Formula	Case	Method	Remark	Result
amorphous In-Ga-Zn oxide (In:Ga:Zn = 10:1:1)	O atom (bonded to 3 In at 2.08 to 2.15 Å), defect-free, quenched sample 1	r2SCAN	such values missed their lab check; a learned potential made the glass	electric quadrupole coupling constant C_Q of the O-17 nucleus 3.49 MHz; quadrupolar asymmetry 0.27
non-crystalline SiOₓ of composition x = 1.5 (Si₄₄O₆₆ cell)	reaction Si-Si + NH3 → Si-NH2 + H-Si of one molecule with one Si-Si bond, lowest found in a search over such bonds	rev-vdW-DF2 on r²SCAN+rVV10 geometries	the same calculation in r2SCAN+rVV10 missed its lab check on reaction energies; the glass is a bond-switching model	reaction energy relative to the gas-phase molecule and the pristine glass (negative = exothermic) -1.47 eV
amorphous In-Ga-Zn-O (In:Ga:Zn = 1:3:6)	Zn atom (neighbours O at 1.95, 1.96, 2.14 and 2.18 Å; nearest metal Zn at 2.91 Å; 1.96 Å from the defect) at an O vacancy (charge +1; the missing O was bonded to 4 Zn; nearest metals Zn at 1.9 Å, Zn at 2.0 Å, Zn at 2.3 Å, Zn at 2.5 Å and Zn at 2.6 Å)	LAK on r²SCAN geometries	not checked against measurements; a learned potential made the glass; it may ionize in a larger cell; the isotropic part lacks core polarization; this form is never the stable one in HSE06	⁶⁷Zn isotropic hf coupling 120 MHz; principal value of A(⁶⁷Zn) with the smallest magnitude 113 MHz; ⁶⁷Zn hyperfine principal value (intermediate in magnitude) 115 MHz; ⁶⁷Zn HFC tensor principal value of greatest magnitude 131 MHz
c-elemental silicon	hydrogen–nitrogen defect pair (Hᵢ–Nᵢ), in its lowest form at each charge	DD-r²SCAN	-	defect relaxation volume for q = 0 13.9 Å³; lower bound over defect orientations of the formation energy change per unit tensile biaxial strain in the (001) plane, defect charge 0 -112 meV/%; upper bound over defect orientations of the formation energy change per unit tensile biaxial strain in the (001) plane, defect charge 0 -107 meV/%; rate of change of the formation energy with uniaxial-stress tensile strain along [110], q = 0, lowest value over orientations -116 meV/%; maximum ∂E_form/∂ε over orientations, uniaxial tension along [110] with lateral relaxation, charge state 0 11 meV/%